Simulation summary

Ti5Ni6Al (space group Immm), using the Ti5Ru6Al cell parameters
functional: HSE12
average DOS within approximately ±0.4 eV of the Fermi level: 0.428 states/eV per atom